Computed values

monoclinic Al5AsSbP3 in Pm; mBJ; electron effective mass 0.33 m_e
(110)-oriented double perovskite Ba2ZnMoO6 surface, film thickness 5.8 Å; PET-OMat-S (machine-learned potential); surface energy 0.64 J/m2